1. Ga replacing Si near the interface of SiO2 on the polar Al0.25Ga0.75N surfaces, 2.0 Å inside the a-SiO2 layer, measured from interface 2 with the N-face (000-1) of Al0.25Ga0.75N, site bonded to 1 N atoms and 3 O atoms: r2SCAN meta-GGA (remark: one site in one model; the same calculation in HSE06 missed its lab check) trap energy E_T − E_V for the 0/-1 transition, with respect to the Al0.25Ga0.75N valence band 0.68 eV
2. •N≡Si2Al dangling bond with an added F, near the interface of Si3N4 on polar-face Al0.25Ga0.75N, interface 1, a-Si3N4 on the metal face of Al0.25Ga0.75N(0001), 1.1 Å into the Si3N4: HSE06 hybrid DFT (remark: one site in one model; a lower structure may be missing; the passivant doesn't stay bonded at the defect; the defect moves or rebonds away from this site; this method missed its lab check) trap energy E_T − E_V for the -1/-2 transition, with respect to the Al0.25Ga0.75N valence band 1.89 eV
3. nitrogen vacancy with an added fluorine atom near the interface of Al2O3 deposited on Al0.25Ga0.75N(0001), in the Al0.25Ga0.75N, 4.0 Å away from interface 1 with Al2O3, gallium face (0001): HSE06 hybrid DFT (remark: one site in one model; this method missed its lab check) trap energy E_T − E_V for the +2/0 transition, with respect to the Al0.25Ga0.75N valence band 2.50 eV